First-principles data

* the intermediate in the aqueous cleavage of the Si-Si bond of Si(SiH3)(OH)2-SiH3 (a cluster model of silicon) by HO2⁻ (keeping its O-O bond), 3 further explicit waters, etchant at 1 mol/L, associative path; at this point: adduct: B3LYP-D4/C-PCM distance between the central Si and the leaving Si 2.398 Å
* first intermediate in the aqueous cleavage of the Si-Si bond of Si(OH)-Si under the dimer of a nine-atom cage cut from Si(100) and capped with H (a cluster model of silicon) by HF2⁻, 3 further explicit waters, etchant at 1 mol/L, associative path; at this point: adduct: B3LYP-D4/C-PCM distance between the central Si and the leaving Si 2.465 Å, Si–F bond distance (new bond) 1.862 Å, angle between the newly bound group and the leaving group at the reaction center 176 °
* first transition state in the aqueous cleavage of the Si-Si bond of Si(OH)F-Si on an edge of a ten-atom cage cut from silicon and capped with H, as on a (100) face (a cluster model of silicon) by HF2⁻, 3 further explicit waters, etchant at 1 mol/L, associative path; at this point: Si-F forms: B3LYP-D4/C-PCM distance between the central Si and the leaving Si 2.349 Å, imaginary frequency magnitude 95 cm-1, interatomic distance r(Si-F) for the developing bond 2.373 Å, angle between the forming bond and the leaving-group bond 80 °
* reaction of SiH<sub>2</sub>Cl<sub>2</sub> with SiHCl<sub>3</sub> to form SiH<sub>2</sub>ClSiCl<sub>3</sub> and HCl in the gas phase: ωB97X-D3(BJ) Si-Si distance (new bond in the first product) 2.32 Å, Si-Si Mayer bond order (new bond in the first product) 0.91, Hirshfeld charge of the reaction-site Si atom in the first product 0.25 e, r(H–Cl) for the bond formed in the second product 1.28 Å, Mayer bond index for the H-Cl bond formed in the second product 0.99